Computed values

formula	symmetry	case	functional	remark	result
ScMn<sub>3</sub>Bi<sub>4</sub>O<sub>12</sub>	No. 5	-	HSE06	the magnetic order is undecided	net magnetization 0.60 μB/atom
Y2Ge2O7	C2/m	(132) surface	r2SCAN	-	surface energy 1.16 J/m2
W<sub>7</sub>FeY<sub>16</sub>O<sub>48</sub>	No. 1	-	r2SCAN0	-	V/N 12.8 Å3/atom
magnesium germanium arsenide(110) surface	No. 122	-	DD-RSH-CAM, as a correction to r2SCAN	-	electron affinity χ calculated with DD-RSH-CAM 3.73 eV; DD-RSH-CAM ionization potential of the most stable surface 5.42 eV